DFT results

| Formula | System | Method | Remark | Result |
|---|---|---|---|---|
| COOH adsorbed on Ru(10-15) precovered with 2,4-dimethylpentadienyl at 1.2 per nm² | 1.69 nm² cell, dmpd: 2,4-dimethylpentadienyl | RPBE//rev-vdW-DF2 | the same calculation in rev-vdW-DF2 missed its lab check on clean surfaces | formation energy (against H2O(g), CH4(g) and H2(g)) 1.66 eV |
| adsorbed CCH₂CC(O)O on Ir(100) | - | RPBE//rev-vdW-DF2 | the same calculation in rev-vdW-DF2 missed its lab check | formation energy (against CH4(g), H2O(g) and H2(g)) 5.92 eV |
| atomic Si adsorbed on Si-terminated tetragonal WSi2(112) precovered with 4.8 Cl per nm² | 1.24 nm² cell | optB88-vdW//rev-vdW-DF2 | the same calculation in rev-vdW-DF2 missed its lab check on clean surfaces | formation energy (against SiH4(g) and H2(g)) -0.08 eV; change in adsorption energy from the clean surface (positive if weaker) -0.09 eV |